Calculated properties

According to HSE06 hybrid DFT, ordered MgTe<sub>0.2</sub>Se<sub>0.8</sub>(001) surface (space group I-4m2) (half a plane of Mg termination above Se, Mg, Se, Mg, Se, Mg and Se, from the bulk band edges) has a VBM depth below vacuum of 5.77 eV.
According to HSE06 hybrid DFT, Ba1 Co1 O6 Se2(101) surface (space group Pnma) (Ba termination above 2 O, from the bulk band edges) has a VBM depth below vacuum of 5.93 eV.
According to HSE06 hybrid DFT, Al1 As3 In2(100) surface (space group I-4m2) (Al1 As3 In2 termination above Al1 As3 In2, from the bulk band edges) has a VBM depth below vacuum of 5.35 eV.
At the r2SCAN+rVV10 level, Ge1 Sb1 Te3(0001) surface (space group R-3) (3 Te termination above Ge, from the bulk band edges) shows a VBM depth below vacuum of 4.72 eV.